Calculated properties

Calculations on the (001) facet of K2TiBr4I2 (C2/m, No. 12) (18.7 Å thick film) with hybrid DFT (HSE06) yield a calculated minimum direct energy gap of 2.428 eV.